Calculated properties

## ordered Na₀.₂₅Li₀.₇₅AuBr₂ (R3̄m), +1.2% biaxial strain in the (0001) plane
vdW-DF2 results
atomic volume: 31.0 Å³/atom